PBEsol run on monoclinic Be2S3Se2TeZn4 (space group Cm, monoclinic) finished: bulk modulus = 72 GPa
HISS run on monoclinic BeCd5S4Se2 (space group Cm, monoclinic) finished: calculated band-gap energy = 2.5 eV
PBEsol run on monoclinic CsHS (space group P2_1/m, monoclinic), (010)-plane biaxial strain: -1% finished: cell volume per atom = 29 Å3/atom
GAM run on cubic AlLu (space group Pm-3m, cubic) finished: ΔE_f = -0.3 eV/atom